Relaxed structures from a DFT study of interstitial Si at the Si core of the basal 90° Shockley partial in SiC (P63mc)

They can include metastable forms and reference structures, such as a clean host or a free molecule. Learned potentials proposed many of the starting structures, and made any amorphous part.

The defect in the dipole's cell (C448Si449), relaxed in r2SCAN:
897
Lattice="19.5304 -20.1947 -1.4829 17.7455 20.1947 1.5496 0 0 12.3107" pbc="T T T"
C 7.021 -2.983 -0.083
Si 5.347 -2.253 -0.102
C 19.127 -17.966 -0.02
Si 20.92 -17.339 -0.026
C 15.699 -15.427 -0.001
C 20.995 -15.445 -0.005
Si 17.471 -14.801 0.001
Si 22.785 -14.818 -0.001
C 17.502 -12.908 0.019
C 22.82 -12.911 0.023
Si 15.737 -12.281 0.021
Si 21.045 -12.28 0.023
Si 26.392 -12.3 0.044
C 10.427 -10.429 0.028
C 15.734 -10.402 0.037
C 21.052 -10.385 0.04
C 26.402 -10.38 0.048
Si 13.959 -9.788 0.037
Si 19.269 -9.759 0.042
Si 24.622 -9.732 0.046
C 8.648 -7.962 0.006
Si 10.418 -7.366 0.039
C 31.851 -5.325 0.039
Si 6.942 -4.857 -0.032
Si 28.202 -4.563 0.025
C 33.823 -2.821 0.021
C 28.219 -2.598 -0.025
Si 32.079 -2.153 0.027
C 13.934 -7.909 0.053
C 19.242 -7.864 0.059
C 24.617 -7.814 0.058
C 29.987 -7.819 0.051
Si 15.688 -7.264 0.061
Si 21.013 -7.228 0.062
Si 26.403 -7.154 0.056
C 10.41 -5.516 0.062
C 15.631 -5.38 0.084
C 20.948 -5.338 0.081
C 26.385 -5.225 0.063
Si 12.134 -4.825 0.084
Si 17.375 -4.729 0.087
Si 22.713 -4.687 0.088
C 12.077 -2.939 0.13
C 17.25 -2.837 0.109
C 22.538 -2.796 0.142
Si 15.459 -2.219 0.121
Si 20.73 -2.182 0.123
Si 26.197 -2.056 0.092
C 15.226 -0.334 0.147
C 20.513 -0.3 0.135
Si 18.721 0.328 0.125
Si 24.007 0.374 0.141
Si 10.318 -2.41 0.154
C 25.812 -0.219 0.216
Si 13.407 0.28 0.195
C 9.892 -0.575 0.45
C 8.31 -0.558 1.102
C 4.458 -2.877 1.45
Si 7.895 -2.393 1.443
C 2.953 -0.315 1.418
C 29.689 -0.202 1.383
Si 4.774 0.297 1.368
C 4.949 2.189 1.433
Si 6.783 2.775 1.44
Si 18.262 -17.331 1.52
C 23.665 -15.463 1.534
C 18.338 -15.44 1.536
Si 14.836 -14.784 1.54
Si 20.119 -14.808 1.538
Si 7.769 -7.358 1.539
C 7.784 -5.501 1.522
C 31.043 -2.761 1.54
Si 2.74 -2.212 1.455
Si 34.729 -2.186 1.548
Si 29.241 -2.049 1.513
C 34.935 -0.292 1.527
Si 36.724 0.336 1.522
Si 31.464 0.38 1.474
C 31.607 2.271 1.526
Si 33.38 2.881 1.532
Si 28.168 3.01 1.541
C 6.824 4.685 1.495
C 12.211 9.783 1.549
Si 10.435 10.447 1.542
C 15.812 12.309 1.531
C 21.107 12.281 1.534
Si 17.597 12.931 1.529
Si 22.878 12.883 1.535
Si 12.261 12.972 1.532
C 17.667 14.823 1.51
C 22.918 14.76 1.512
Si 14.141 15.481 1.514
Si 19.456 15.451 1.504
C 19.585 17.349 1.475
Si 17.848 17.997 1.481
C 14.857 -12.901 1.557
C 20.155 -12.909 1.558
C 25.492 -12.933 1.576
Si 13.09 -12.283 1.559
Si 18.385 -12.283 1.561
Si 23.716 -12.284 1.567
C 13.085 -10.417 1.573
C 18.387 -10.394 1.578
C 23.727 -10.377 1.581
Si 11.31 -9.819 1.57
Si 16.61 -9.769 1.58
Si 21.942 -9.747 1.582
Si 27.294 -9.731 1.59
C 11.298 -7.956 1.579
C 16.58 -7.88 1.597
C 21.925 -7.843 1.598
C 27.301 -7.8 1.594
Si 13.048 -7.307 1.594
Si 18.342 -7.245 1.601
Si 23.704 -7.198 1.6
Si 29.09 -7.16 1.586
C 13.011 -5.432 1.619
C 18.277 -5.358 1.621
C 23.658 -5.298 1.616
C 29.109 -5.226 1.573
Si 9.543 -4.923 1.602
Si 14.74 -4.757 1.627
Si 20.032 -4.713 1.625
Si 30.951 -4.659 1.566
Si 25.443 -4.63 1.617
C 25.342 -2.735 1.646
C 10.501 2.088 1.647
C 15.915 2.205 1.645
C 21.228 2.234 1.632
C 26.429 2.376 1.622
Si 12.291 2.773 1.644
Si 17.675 2.842 1.633
Si 22.971 2.875 1.627
C 12.229 4.678 1.601
C 17.599 4.731 1.606
C 22.91 4.759 1.603
C 28.178 4.858 1.554
Si 8.628 5.297 1.56
Si 14.012 5.336 1.6
Si 19.365 5.37 1.602
Si 24.659 5.416 1.591
Si 29.949 5.44 1.552
C 8.638 7.23 1.553
C 13.989 7.244 1.576
C 19.333 7.261 1.58
C 24.641 7.288 1.577
C 29.954 7.309 1.568
Si 12.203 7.87 1.568
Si 17.555 7.882 1.576
Si 22.867 7.891 1.578
Si 28.178 7.907 1.57
C 17.554 9.772 1.556
C 22.859 9.762 1.562
Si 15.781 10.408 1.55
Si 21.092 10.395 1.555
Si 26.396 10.369 1.567
C 9.559 -3.091 1.665
C 14.634 -2.864 1.657
C 19.887 -2.823 1.652
Si 12.854 -2.262 1.679
Si 18.087 -2.201 1.651
Si 23.459 -2.148 1.651
C 17.874 -0.316 1.661
C 23.191 -0.272 1.682
Si 16.072 0.311 1.677
Si 21.383 0.342 1.66
C 12.56 -0.378 1.761
Si 26.632 0.527 1.811
Si 10.695 0.186 1.89
Si 7.498 0.209 2.749
Si 28.846 0.533 2.849
C 5.632 -0.357 2.878
Si 20.918 -17.34 3.05
Si 6.943 -4.857 3.046
C 7.021 -2.983 2.995
Si 5.348 -2.253 2.977
C 0.299 -0.301 2.988
C 32.273 -0.265 3.028
Si 2.1 0.325 2.968
C 7.688 2.11 2.969
C 2.259 2.218 2.99
Si 4.068 2.834 2.981
Si 5.936 5.343 3.035
C 20.306 14.805 3.046
Si 22.085 15.42 3.042
Si 16.808 15.464 3.047
C 16.945 17.36 3.029
C 19.123 -17.967 3.055
C 15.694 -15.429 3.076
C 20.994 -15.446 3.072
Si 17.468 -14.803 3.078
Si 22.784 -14.818 3.077
C 17.501 -12.91 3.096
C 22.819 -12.912 3.101
Si 15.736 -12.283 3.099
Si 21.045 -12.281 3.101
Si 26.392 -12.301 3.122
C 10.427 -10.432 3.107
C 15.733 -10.403 3.115
C 21.052 -10.385 3.118
C 26.402 -10.381 3.127
Si 13.959 -9.789 3.116
Si 19.27 -9.759 3.12
Si 24.621 -9.734 3.125
C 8.648 -7.962 3.084
C 13.934 -7.91 3.131
C 19.244 -7.863 3.137
C 24.616 -7.817 3.137
C 29.982 -7.817 3.126
Si 10.418 -7.366 3.117
Si 15.687 -7.265 3.139
Si 21.015 -7.227 3.14
Si 26.402 -7.163 3.138
C 10.41 -5.516 3.14
C 31.836 -5.317 3.107
C 26.385 -5.244 3.148
Si 28.19 -4.568 3.111
C 33.776 -2.812 3.08
C 28.182 -2.598 3.083
Si 32.004 -2.151 3.071
Si 34.07 0.348 3.052
C 34.224 2.239 3.069
C 29.01 2.381 3.064
Si 9.541 2.698 3.138
Si 30.773 2.932 3.067
C 9.526 4.634 3.117
C 14.923 4.714 3.144
C 20.261 4.741 3.142
C 25.541 4.815 3.134
C 30.814 4.806 3.087
Si 11.316 5.303 3.131
Si 16.697 5.358 3.139
Si 22.02 5.381 3.136
Si 27.298 5.45 3.102
C 11.309 7.227 3.108
C 16.666 7.255 3.117
C 21.991 7.266 3.118
C 27.293 7.311 3.108
Si 9.531 7.876 3.093
Si 14.882 7.876 3.112
Si 20.216 7.884 3.115
Si 25.518 7.899 3.114
C 9.539 9.8 3.081
C 14.886 9.773 3.092
C 20.21 9.767 3.097
C 25.511 9.761 3.107
Si 13.111 10.418 3.087
Si 18.443 10.403 3.091
Si 23.74 10.38 3.098
C 13.142 12.327 3.072
C 18.469 12.298 3.07
C 23.743 12.253 3.08
Si 14.936 12.942 3.069
Si 20.245 12.916 3.069
C 15.006 14.836 3.054
C 15.63 -5.381 3.161
C 20.954 -5.335 3.157
Si 12.133 -4.825 3.162
Si 17.373 -4.73 3.164
Si 22.724 -4.686 3.16
C 12.077 -2.939 3.208
C 17.243 -2.839 3.184
C 22.592 -2.795 3.181
Si 10.317 -2.41 3.232
Si 15.455 -2.22 3.197
Si 20.757 -2.184 3.18
Si 26.213 -2.071 3.192
C 15.223 -0.334 3.223
C 20.527 -0.302 3.186
Si 18.728 0.325 3.189
Si 24.017 0.37 3.235
C 13.228 2.173 3.196
C 18.58 2.219 3.172
C 23.852 2.26 3.173
Si 14.999 2.822 3.178
Si 20.333 2.856 3.165
Si 25.565 2.951 3.16
C 25.824 -0.22 3.322
Si 13.405 0.28 3.272
C 9.892 -0.575 3.528
C 8.31 -0.558 4.18
Si 4.775 0.297 4.446
C 4.458 -2.877 4.528
Si 7.895 -2.393 4.521
Si 2.74 -2.212 4.532
C 2.955 -0.316 4.496
C 29.618 -0.193 4.454
Si 31.424 0.383 4.544
C 4.949 2.189 4.511
Si 6.783 2.775 4.518
Si 18.262 -17.33 4.595
C 23.665 -15.463 4.611
C 18.337 -15.439 4.613
Si 14.834 -14.786 4.619
Si 20.119 -14.808 4.615
C 14.856 -12.904 4.635
C 20.155 -12.909 4.636
Si 13.088 -12.287 4.638
Si 18.385 -12.283 4.638
Si 23.716 -12.284 4.645
Si 11.31 -9.82 4.648
Si 7.77 -7.358 4.617
C 7.784 -5.501 4.6
Si 30.948 -4.658 4.641
C 31.035 -2.756 4.617
Si 34.726 -2.186 4.603
Si 29.227 -2.052 4.591
C 34.919 -0.291 4.588
Si 36.716 0.336 4.591
C 31.595 2.269 4.601
Si 33.371 2.878 4.607
Si 28.166 2.996 4.622
C 6.824 4.685 4.572
C 28.176 4.846 4.633
Si 8.628 5.296 4.638
Si 29.947 5.434 4.631
C 8.637 7.229 4.631
C 29.952 7.304 4.646
Si 12.203 7.87 4.645
Si 28.177 7.904 4.649
C 12.209 9.782 4.627
C 17.554 9.771 4.633
C 22.859 9.761 4.639
Si 10.434 10.447 4.619
Si 15.782 10.407 4.627
Si 21.093 10.394 4.633
Si 26.397 10.368 4.645
C 15.815 12.306 4.608
C 21.107 12.28 4.612
Si 17.599 12.929 4.606
Si 22.878 12.883 4.613
Si 12.256 12.976 4.605
C 17.67 14.821 4.586
C 22.919 14.76 4.59
Si 14.127 15.484 4.584
Si 19.458 15.451 4.581
C 19.59 17.348 4.551
Si 17.855 17.996 4.555
C 25.492 -12.933 4.654
C 13.084 -10.42 4.651
C 18.387 -10.395 4.655
C 23.727 -10.377 4.66
Si 16.61 -9.77 4.657
Si 21.942 -9.748 4.66
Si 27.294 -9.731 4.67
C 11.298 -7.957 4.657
C 16.58 -7.881 4.674
C 21.924 -7.844 4.677
C 27.3 -7.8 4.677
Si 13.048 -7.307 4.672
Si 18.342 -7.245 4.678
Si 23.703 -7.199 4.68
Si 29.09 -7.161 4.664
C 13.011 -5.432 4.697
C 18.278 -5.358 4.697
C 23.654 -5.3 4.696
C 29.107 -5.228 4.652
Si 9.543 -4.923 4.68
Si 14.74 -4.757 4.704
Si 20.033 -4.713 4.698
Si 25.439 -4.636 4.696
C 9.559 -3.091 4.743
C 14.634 -2.863 4.735
C 19.889 -2.821 4.708
C 25.331 -2.745 4.728
Si 18.088 -2.201 4.718
Si 23.446 -2.149 4.72
C 17.876 -0.315 4.728
C 23.14 -0.276 4.738
Si 16.073 0.311 4.749
Si 21.356 0.342 4.722
C 10.502 2.088 4.724
C 15.914 2.205 4.72
C 21.22 2.235 4.707
C 26.425 2.366 4.706
Si 12.291 2.773 4.722
Si 17.675 2.842 4.706
Si 22.962 2.88 4.703
C 12.23 4.677 4.679
C 17.599 4.73 4.681
C 22.907 4.762 4.679
Si 14.012 5.336 4.677
Si 19.364 5.37 4.675
Si 24.657 5.414 4.672
C 13.989 7.243 4.654
C 19.333 7.261 4.656
C 24.641 7.286 4.657
Si 17.555 7.882 4.652
Si 22.867 7.89 4.654
Si 12.855 -2.262 4.757
C 12.56 -0.378 4.839
Si 26.575 0.518 4.932
Si 10.695 0.186 4.968
Si 7.498 0.209 5.827
C 5.632 -0.357 5.956
Si 2.097 0.325 6.043
Si 28.808 0.519 5.98
C 7.688 2.11 6.047
C 19.124 -17.966 6.13
Si 20.918 -17.34 6.127
C 20.994 -15.445 6.149
Si 6.942 -4.857 6.124
C 7.021 -2.983 6.073
C 33.816 -2.816 6.136
Si 5.348 -2.253 6.054
Si 32.069 -2.154 6.112
C 0.292 -0.301 6.059
C 32.276 -0.263 6.086
Si 34.072 0.351 6.119
C 2.257 2.218 6.066
C 34.224 2.24 6.143
C 29.01 2.368 6.146
Si 4.068 2.833 6.058
Si 30.77 2.926 6.146
Si 5.936 5.343 6.113
C 13.142 12.327 6.143
C 18.468 12.298 6.148
Si 14.936 12.942 6.141
Si 20.245 12.916 6.147
C 15.006 14.837 6.121
C 20.306 14.805 6.124
Si 22.085 15.42 6.12
Si 16.807 15.464 6.118
C 16.943 17.362 6.092
C 15.697 -15.428 6.154
Si 17.471 -14.801 6.156
Si 22.785 -14.818 6.154
C 17.501 -12.909 6.174
C 22.82 -12.912 6.179
Si 15.735 -12.284 6.176
Si 21.045 -12.281 6.178
Si 26.392 -12.301 6.201
C 10.427 -10.433 6.183
C 15.733 -10.404 6.192
C 21.052 -10.386 6.195
C 26.402 -10.38 6.206
Si 13.959 -9.789 6.192
Si 19.27 -9.759 6.197
Si 24.621 -9.733 6.203
C 8.648 -7.963 6.162
C 13.935 -7.91 6.208
C 19.242 -7.864 6.214
C 24.616 -7.814 6.217
C 29.988 -7.822 6.199
Si 10.418 -7.366 6.194
Si 15.688 -7.264 6.216
Si 21.012 -7.228 6.218
Si 26.401 -7.155 6.22
C 10.41 -5.516 6.217
C 15.632 -5.38 6.238
C 20.947 -5.338 6.235
C 31.849 -5.324 6.172
C 26.38 -5.226 6.235
Si 12.134 -4.825 6.24
Si 17.375 -4.729 6.24
Si 22.712 -4.687 6.236
Si 28.197 -4.566 6.196
C 22.539 -2.794 6.232
C 28.216 -2.599 6.188
Si 20.729 -2.181 6.243
C 18.571 2.221 6.247
Si 9.541 2.698 6.216
Si 20.321 2.86 6.238
Si 25.556 2.94 6.242
C 9.526 4.634 6.195
C 14.924 4.714 6.222
C 20.257 4.744 6.217
C 25.538 4.804 6.217
C 30.812 4.8 6.166
Si 11.316 5.303 6.209
Si 16.698 5.357 6.216
Si 22.013 5.391 6.209
Si 27.298 5.435 6.184
C 11.309 7.227 6.186
C 16.667 7.255 6.194
C 21.988 7.272 6.193
C 27.293 7.301 6.188
Si 9.531 7.875 6.17
Si 14.883 7.875 6.189
Si 20.214 7.886 6.192
Si 25.519 7.896 6.193
C 9.539 9.799 6.158
C 14.886 9.773 6.169
C 20.209 9.768 6.174
C 25.512 9.759 6.185
Si 13.111 10.418 6.162
Si 18.442 10.404 6.169
Si 23.74 10.378 6.176
C 23.744 12.252 6.157
C 12.077 -2.939 6.286
C 17.251 -2.836 6.26
Si 10.318 -2.41 6.31
Si 15.46 -2.219 6.274
Si 26.164 -2.066 6.29
C 15.228 -0.333 6.3
C 20.504 -0.298 6.256
C 25.661 -0.244 6.339
Si 13.408 0.28 6.35
Si 18.716 0.328 6.262
Si 23.917 0.375 6.291
C 13.229 2.173 6.273
C 23.83 2.269 6.254
Si 15 2.822 6.255
C 9.893 -0.575 6.606
C 8.31 -0.558 7.258
Si 4.774 0.297 7.523
C 4.455 -2.877 7.605
C 31.183 -2.774 7.644
Si 7.895 -2.393 7.598
Si 2.736 -2.212 7.609
Si 29.451 -2.091 7.597
C 2.952 -0.315 7.572
C 29.678 -0.184 7.559
Si 31.473 0.389 7.626
C 4.948 2.189 7.588
Si 6.783 2.775 7.595
C 19.585 17.349 7.627
Si 17.847 17.997 7.629
Si 18.268 -17.329 7.674
C 23.665 -15.463 7.689
C 18.34 -15.438 7.691
Si 14.836 -14.789 7.697
Si 20.121 -14.807 7.692
C 14.855 -12.905 7.713
C 20.156 -12.908 7.713
C 25.492 -12.933 7.732
Si 13.088 -12.286 7.714
Si 18.386 -12.282 7.715
Si 23.717 -12.282 7.723
C 13.085 -10.419 7.727
C 18.387 -10.394 7.732
C 23.728 -10.375 7.739
Si 11.31 -9.82 7.724
Si 16.61 -9.769 7.734
Si 21.941 -9.748 7.738
Si 27.295 -9.728 7.748
C 11.298 -7.957 7.734
Si 7.769 -7.358 7.694
Si 13.048 -7.306 7.749
Si 29.1 -7.164 7.736
C 7.784 -5.501 7.678
C 29.135 -5.241 7.715
Si 30.983 -4.667 7.708
Si 34.726 -2.185 7.683
C 34.92 -0.29 7.659
Si 36.717 0.336 7.665
C 31.607 2.273 7.681
Si 33.381 2.882 7.687
Si 28.162 2.959 7.702
C 6.824 4.685 7.65
C 22.895 4.781 7.749
C 28.174 4.819 7.718
Si 8.628 5.297 7.716
Si 24.652 5.416 7.749
Si 29.942 5.424 7.71
C 8.638 7.23 7.709
C 13.99 7.243 7.731
C 19.334 7.262 7.734
C 24.639 7.287 7.734
C 29.95 7.296 7.724
Si 12.204 7.87 7.723
Si 17.555 7.882 7.73
Si 22.865 7.889 7.731
Si 28.176 7.902 7.726
C 12.211 9.782 7.704
C 17.553 9.772 7.711
C 22.858 9.761 7.717
Si 10.436 10.445 7.695
Si 15.781 10.408 7.705
Si 21.092 10.394 7.71
Si 26.397 10.368 7.723
C 15.813 12.309 7.684
C 21.107 12.28 7.69
Si 17.597 12.931 7.682
Si 22.878 12.882 7.691
Si 12.26 12.972 7.677
C 17.667 14.823 7.662
C 22.918 14.759 7.668
Si 14.138 15.483 7.653
Si 19.456 15.451 7.657
C 16.58 -7.88 7.752
C 21.921 -7.846 7.755
C 27.305 -7.793 7.753
Si 18.342 -7.244 7.756
Si 23.698 -7.199 7.758
C 13.012 -5.432 7.774
C 18.277 -5.356 7.775
C 23.642 -5.305 7.775
Si 9.543 -4.923 7.757
Si 14.741 -4.756 7.782
Si 20.031 -4.711 7.777
Si 25.415 -4.619 7.781
C 9.559 -3.091 7.821
C 14.637 -2.862 7.812
C 19.894 -2.816 7.793
C 25.17 -2.738 7.764
Si 12.857 -2.262 7.834
Si 18.09 -2.198 7.8
Si 23.346 -2.139 7.769
C 17.878 -0.312 7.811
C 23.082 -0.259 7.823
Si 16.074 0.311 7.829
Si 21.318 0.351 7.8
C 10.502 2.088 7.802
C 15.914 2.205 7.799
C 21.198 2.243 7.781
C 26.433 2.31 7.779
Si 12.292 2.773 7.8
Si 17.674 2.843 7.785
Si 22.931 2.91 7.773
C 12.23 4.677 7.757
C 17.6 4.731 7.76
Si 14.013 5.336 7.755
Si 19.364 5.37 7.754
C 12.562 -0.378 7.916
Si 26.394 0.428 7.892
Si 10.696 0.186 8.046
Si 7.497 0.209 8.904
C 5.631 -0.357 9.033
Si 5.346 -2.253 9.132
C 0.291 -0.3 9.137
Si 2.097 0.325 9.12
C 7.687 2.11 9.125
C 2.257 2.218 9.143
Si 4.068 2.833 9.135
C 19.127 -17.966 9.21
Si 20.92 -17.339 9.205
C 15.703 -15.423 9.232
C 20.995 -15.445 9.228
Si 17.474 -14.799 9.233
Si 22.785 -14.818 9.232
C 8.648 -7.962 9.239
Si 6.942 -4.857 9.201
C 7.02 -2.983 9.15
C 33.817 -2.815 9.235
C 28.725 -2.693 9.205
Si 32.072 -2.152 9.225
Si 27.599 -1.251 9.186
C 32.305 -0.26 9.18
Si 34.091 0.35 9.201
Si 29.038 0.496 9.193
C 34.233 2.241 9.222
C 29.002 2.339 9.243
Si 30.785 2.92 9.233
C 30.81 4.792 9.247
Si 5.936 5.343 9.191
Si 9.532 7.877 9.248
C 9.54 9.801 9.236
C 14.886 9.774 9.247
Si 13.111 10.419 9.24
Si 18.441 10.404 9.246
C 13.141 12.329 9.222
C 18.467 12.299 9.225
C 23.743 12.252 9.235
Si 14.936 12.944 9.22
Si 20.244 12.917 9.224
C 15.005 14.84 9.2
C 20.305 14.806 9.202
Si 22.084 15.42 9.198
Si 16.807 15.465 9.197
C 16.942 17.362 9.173
C 17.503 -12.907 9.251
C 22.82 -12.911 9.256
Si 15.737 -12.282 9.254
Si 21.045 -12.28 9.256
Si 26.392 -12.3 9.278
C 10.427 -10.431 9.26
C 15.734 -10.403 9.269
C 21.051 -10.386 9.273
C 26.403 -10.379 9.283
Si 13.959 -9.788 9.269
Si 19.269 -9.759 9.275
Si 24.625 -9.728 9.28
C 13.935 -7.909 9.286
C 19.241 -7.863 9.292
C 24.623 -7.804 9.293
C 29.988 -7.818 9.281
Si 10.418 -7.366 9.272
Si 15.688 -7.264 9.294
Si 21.011 -7.228 9.296
Si 26.412 -7.134 9.293
C 10.411 -5.516 9.295
C 15.632 -5.38 9.316
C 20.944 -5.336 9.314
C 31.851 -5.318 9.26
C 26.407 -5.178 9.304
Si 12.134 -4.824 9.317
Si 17.375 -4.728 9.319
Si 22.709 -4.687 9.318
Si 28.274 -4.552 9.259
C 17.252 -2.835 9.34
C 22.551 -2.79 9.343
Si 20.731 -2.175 9.34
C 18.57 2.222 9.33
C 23.777 2.338 9.322
Si 9.541 2.698 9.294
Si 15.001 2.822 9.334
Si 20.32 2.861 9.323
Si 25.545 2.924 9.318
C 9.526 4.634 9.273
C 14.925 4.714 9.3
C 20.257 4.745 9.299
C 25.536 4.798 9.283
Si 11.317 5.304 9.286
Si 16.698 5.357 9.295
Si 22.013 5.39 9.294
Si 27.293 5.437 9.257
C 11.31 7.228 9.264
C 16.667 7.255 9.273
C 21.988 7.272 9.274
C 27.291 7.302 9.262
Si 14.883 7.876 9.267
Si 20.214 7.886 9.271
Si 25.518 7.898 9.269
C 20.209 9.768 9.252
C 25.511 9.76 9.262
Si 23.74 10.378 9.254
C 12.078 -2.938 9.363
Si 10.318 -2.41 9.388
Si 15.46 -2.219 9.353
Si 25.602 -1.918 9.38
C 15.229 -0.333 9.38
C 20.506 -0.292 9.355
Si 13.408 0.28 9.428
Si 18.716 0.329 9.351
Si 23.82 0.48 9.381
C 13.23 2.173 9.351
C 25.517 -0.035 9.463
C 9.893 -0.575 9.683
C 8.31 -0.558 10.335
Si 4.773 0.297 10.601
C 4.455 -2.876 10.683
Si 7.894 -2.393 10.676
Si 2.736 -2.212 10.688
C 2.951 -0.315 10.65
C 34.929 -0.29 10.748
C 29.819 -0.197 10.721
Si 36.722 0.337 10.748
C 4.948 2.189 10.666
Si 6.783 2.775 10.673
C 6.824 4.685 10.728
C 17.666 14.824 10.741
C 22.918 14.76 10.745
Si 14.141 15.484 10.739
Si 19.455 15.452 10.736
C 19.584 17.349 10.706
Si 17.847 17.997 10.709
Si 18.27 -17.328 10.754
C 23.665 -15.463 10.767
C 18.341 -15.437 10.769
Si 14.84 -14.78 10.774
Si 20.121 -14.806 10.771
C 14.859 -12.899 10.79
C 20.156 -12.908 10.791
C 25.492 -12.933 10.809
Si 13.091 -12.283 10.792
Si 18.386 -12.282 10.793
Si 23.717 -12.282 10.8
C 13.085 -10.416 10.805
C 18.387 -10.394 10.81
C 23.728 -10.374 10.814
Si 11.31 -9.819 10.802
Si 16.61 -9.769 10.812
Si 21.941 -9.748 10.815
Si 27.296 -9.727 10.823
C 11.298 -7.956 10.811
C 16.58 -7.88 10.83
C 21.922 -7.845 10.831
C 27.306 -7.791 10.827
Si 7.769 -7.358 10.772
Si 13.048 -7.306 10.827
Si 18.342 -7.244 10.834
Si 23.699 -7.198 10.833
Si 29.101 -7.16 10.821
C 7.784 -5.501 10.755
C 23.645 -5.303 10.848
C 29.137 -5.232 10.813
Si 9.544 -4.923 10.835
Si 30.986 -4.668 10.808
C 31.182 -2.78 10.817
Si 34.729 -2.185 10.776
Si 29.456 -2.076 10.814
Si 31.545 0.39 10.752
C 31.627 2.278 10.767
Si 33.393 2.887 10.767
Si 28.16 2.997 10.795
C 12.23 4.678 10.835
C 17.6 4.731 10.84
C 22.898 4.78 10.844
C 28.178 4.846 10.788
Si 8.628 5.297 10.793
Si 14.013 5.336 10.833
Si 19.365 5.371 10.836
Si 24.655 5.414 10.824
Si 29.947 5.435 10.789
C 8.638 7.231 10.786
C 13.989 7.244 10.809
C 19.334 7.262 10.814
C 24.64 7.287 10.809
C 29.952 7.305 10.801
Si 12.204 7.87 10.8
Si 17.555 7.882 10.809
Si 22.866 7.889 10.811
Si 28.177 7.904 10.801
C 12.211 9.783 10.782
C 17.553 9.773 10.789
C 22.858 9.761 10.795
Si 10.436 10.448 10.774
Si 15.781 10.409 10.783
Si 21.092 10.395 10.788
Si 26.397 10.368 10.8
C 15.812 12.31 10.763
C 21.107 12.281 10.767
Si 17.597 12.931 10.761
Si 22.878 12.883 10.769
Si 12.261 12.975 10.759
C 13.011 -5.432 10.852
C 18.277 -5.357 10.854
Si 14.741 -4.756 10.86
Si 20.031 -4.711 10.858
Si 25.419 -4.619 10.851
C 9.559 -3.091 10.898
C 14.636 -2.863 10.89
C 19.893 -2.817 10.881
Si 12.856 -2.262 10.912
Si 18.09 -2.199 10.882
Si 23.345 -2.14 10.925
C 17.878 -0.313 10.896
C 23.102 -0.261 10.933
Si 16.074 0.311 10.911
Si 21.331 0.35 10.91
C 10.502 2.088 10.88
C 15.914 2.205 10.878
C 21.204 2.242 10.871
C 26.434 2.356 10.851
Si 12.292 2.773 10.878
Si 17.675 2.843 10.867
Si 22.938 2.908 10.872
C 25.172 -2.74 10.955
C 12.562 -0.378 10.994
Si 26.62 0.481 10.998
Si 10.696 0.186 11.123
Si 7.497 0.21 11.982
C 5.631 -0.357 12.111
Si 28.879 0.533 12.139
C 0.293 -0.301 12.22
Si 2.098 0.325 12.2
C 7.687 2.11 12.202
C 2.258 2.218 12.222
Si 4.068 2.833 12.214
C 32.344 -0.268 12.288
Si 34.108 0.35 12.298
C 34.238 2.242 12.305
C 29.027 2.392 12.307
Si 30.784 2.938 12.307
C 9.526 4.634 12.35
C 30.821 4.811 12.322
Si 5.936 5.343 12.268
Si 27.296 5.449 12.333
C 11.309 7.228 12.341
C 27.293 7.311 12.339
Si 9.531 7.877 12.326
Si 14.882 7.876 12.345
Si 20.215 7.886 12.35
Si 25.518 7.899 12.346
C 9.54 9.802 12.314
C 14.886 9.775 12.325
C 20.209 9.768 12.33
C 25.511 9.761 12.339
Si 13.111 10.419 12.319
Si 18.442 10.405 12.324
Si 23.74 10.379 12.331
C 13.141 12.33 12.303
C 18.467 12.299 12.303
C 23.743 12.253 12.313
Si 14.936 12.944 12.3
Si 20.244 12.917 12.302
C 15.006 14.839 12.283
C 20.305 14.806 12.279
Si 22.084 15.42 12.275
Si 16.808 15.465 12.278
C 16.944 17.361 12.257
C 13.229 2.173 12.429
C 18.575 2.221 12.411
C 23.846 2.265 12.396
Si 9.541 2.698 12.371
Si 15 2.822 12.412
Si 20.325 2.859 12.406
Si 25.566 2.942 12.388
C 14.924 4.714 12.378
C 20.259 4.744 12.38
C 25.541 4.811 12.361
Si 11.316 5.304 12.364
Si 16.697 5.358 12.373
Si 22.015 5.391 12.378
C 16.667 7.255 12.351
C 21.989 7.272 12.355
